When the initial uptake of HfCl4 with no inhibitor on Mo(110), with half a layer of O in threefold hollows (2×1) versus amorphous SiO2 with 4.1 OH per nm² (precursor partial pressure 10 Pa) is calculated with transition-state theory on optB88-vdW//r2SCAN+rVV10 (no better than guessing on published processes) (remark: r2SCAN+rVV10 missed its lab check on sticking probabilities; first steps on ideal surfaces, not a film's selectivity; one patch of a glass that a learned potential made; the slab has a lower form; this approach missed its lab check on selectivity; uptake on O-covered Mo may be too high), the log10 of the uptake rate on O-covered Mo over that on SiO2 (150 °C) is 0.0, the log10 of the uptake rate on O-covered Mo over that on SiO2 (250 °C) is 0.0 and the log10 of the uptake rate on O-covered Mo over that on SiO2 (350 °C) is 0.1.